Calculated properties

A (001) slab of Sn4Mn4Pr3 (Immm) (terminated by PrSn2 over Pr) was studied in DFT-r2SCAN, where its work function equals 4.17 eV.
Within r2SCAN+rVV10, a (0001) slab of Bi8Te9 (R-3m) (terminated by Te over Bi, Te, Bi, Te, Te, Bi, Te, Bi, Te and Bi) is found to have a work function of 4.62 eV.